Computed values

crystal & system & theory & remark & result \\
\hline
zinc blende GaN with Sr on 12.5% of the cation sites and Ge on 12.5% of the cation sites & stress-free, one quasi-random Ga36Sr6Ge6N48 cell & HSE06 on r2SCAN+rVV10 geometries & not checked against measurements & highest filled level relative to the wurtzite phase's (aligned at the anions) -0.14 eV; lowest empty level relative to the wurtzite phase's (aligned at the anions) 0.00 eV \\
bare monoclinic HfO2(-111) & reaction Ti(OiPr)4 → Ti(OiPr)3* + OiPr* (dissociative adsorption), 1.31 nm² cell & ωB97M-V//r2SCAN+rVV10 & not checked against measurements & adsorption energy before reaction (negative if bound) -4.18 eV; reaction energy (from the separated reactants to the product) -4.15 eV; reaction energy (from the separated reactants to the product, at the best site found) -4.21 eV \\